Calculated properties

According to r²SCAN+SOC, a (100) slab of Pd₂Sc₂Sn (space group P4/mbm, no. 127) (7.5 Å slab) (remark: doubtful: it includes the strain energy of another functional's geometry) has a surface energy γ of 1.44 J/m².
At the r²SCAN level, Al substituting for Zn in Mg5Zn (space group R32) (1 in 8) shows a lattice constant a of 5.348 angstrom, a length of lattice vector c of 15.15 angstrom, a mean distance between the dopant and its 12 nearest neighbours of 3.102 angstrom and a ΔV_atom/V_atom of 0.321 %.